Q: What does DFT-PBE give for WTa2Si6 (C222, #21)?
A: The density of states within about 0.2 eV of the Fermi energy is 0.281 states/eV per atom.

Q: What does DFT-PBE give for FeCr3Si4 (R3, #146) (biaxially strained by +2.4% in the (0001) plane)?
A: The density of states within about 0.2 eV of the Fermi energy is 0.759 states/eV per atom, the DOS spin polarization near EF is -10.14 %, the maximum spin magnetic moment on a single atom is 0.910 Bohr magnetons and the average in-plane normal stress (+ tensile, − compressive) is 8.665 GPa.